First-principles data

An O atom (bonded to 3 In and 1 Ga at 1.98 to 2.18 Å) in amorphous In-Ga-O with In:Ga = 3:1 (defect-free, melt-quenched sample 8) was studied in r2SCAN with semicore states (remark: such values missed their lab check; a learned potential made the glass), where its C_Q(¹⁷O) equals -1.13 MHz.
Within DD-PBE0 on HSE06 geometries, Se on O's site in β-Ga2O3 (C2/m) (charge +3, spin 1/2, on the O site with 3 Ga at a mean 1.91 Å, about C1 symmetry) (remark: this charge is never the stable one) is found to have a total gallium spin population of 0.03 electrons, a total oxygen spin population of 0.38 electrons and a total selenium spin population of 0.59 electrons.
gaseous Mo(CO) (name: carbonylmolybdenum) was studied in binary-encounter-Bethe (BEB) theory on G0W0 levels//ωB97X-D3(BJ) (remark: not checked against measurements), where its ionization rate constant Kiz for Maxwellian electrons at Te = 2 eV equals 1.6e-15 m³/s, its ionization rate constant Kiz for Maxwellian electrons at Te = 3 eV equals 7.3e-15 m³/s, its ionization rate constant Kiz for Maxwellian electrons at Te = 5 eV equals 2.9e-14 m³/s and its ionization rate constant Kiz for Maxwellian electrons at Te = 10 eV equals 1e-13 m³/s.
The point defect Mn_Mg in magnesium oxide (MgO) (charge +1, spin 2, about D4h symmetry, nucleus: Mn with 6 O at 1.98 to 2.17 Å, part of the defect and with the most spin) was studied in PBEsol on HSE06 geometries (remark: transition-metal guests' couplings missed their lab check; the orbital term is left out, and may be large), where its isotropic part of the manganese-55 hyperfine interaction equals -111 MHz and its dipolar part T of the ⁵⁵Mn hyperfine interaction (A∥ = a_iso + 2T) equals 30.0 MHz.
Within r2SCAN on HSE06 geometries, the point defect Rh_i in alpha-alumina (net charge +2, spin state S = 1/2, defect symmetry ~Ci) is found to have a total aluminum spin population of -0.01 electrons, a total oxygen spin population of 0.30 electrons and a total rhodium spin population of 0.70 electrons.
Within r2SCAN with a full core hole, an O atom (neighbours Ga at 1.92 Å (which has 4 O), Ga at 1.93 Å (4 O), Zn at 2.22 Å (4 O), Zn at 2.25 Å (4 O); 1.72 Å from the defect) at an O vacancy (charge +2; the missing O was bonded to 2 Ga and 1 Zn; nearest metals Ga at 2.0 Å, Zn at 2.1 Å, Zn at 2.7 Å, Ga at 3.2 Å and Ga at 3.2 Å) in a-InGaZnO (In:Ga:Zn = 2:3:1) (remark: such values missed their lab check; a learned potential made the glass; includes a lasting rearrangement of the glass) is found to have a change in oxygen K-edge X-ray absorption onset energy from that of the same atom without the defect of 0.39 eV and an O K-edge absorption centroid shift relative to the same atom without the defect of -0.19 eV.
a single Os adatom on bare AlN(10-10) was studied in transition-state theory on PBEsol with r2SCAN+rVV10's prefactor (remark: the same calculation in r2SCAN+rVV10 missed its lab check on barriers; assumes that the spin changes freely along the path; functionals disagree on its spin), where its site-to-site jump frequency per path along the second-easiest direction at 25 °C equals 7.2e-22 s⁻¹, its site-to-site jump frequency per path along the second-easiest direction at 100 °C equals 4.9e-15 s⁻¹, its site-to-site jump frequency per path along the second-easiest direction at 250 °C equals 3e-07 s⁻¹ and its site-to-site jump frequency per path along the second-easiest direction at 400 °C equals 0.0062 s⁻¹.
An O atom (neighbours Ga at 1.80 Å (which has 4 O), In at 2.10 Å (5 O), In at 2.31 Å (6 O)) in amorphous In-Ga-O with In:Ga = 1:2 (quenched structure 8, no defects, broadening of 1 eV, energy axis shifted so the ZnO peak matches experiment) was studied in LAK with a full core hole on r2SCAN geometries (remark: such values missed their lab check; a learned potential made the glass), where its photon energy at which the O K-edge absorption cross section first reaches 0.25 Mb equals 531.85 eV, its center of mass of the O K-edge XAS spectrum between 528 and 548 eV equals 538.31 eV, its O K-edge XANES peak energy (peak 1 of 3) equals 533.5 eV, its O K-edge XAS peak position (peak 2 of 3) equals 537.3 eV and its position of the 3rd of 3 oxygen K-edge X-ray absorption peaks equals 543.1 eV.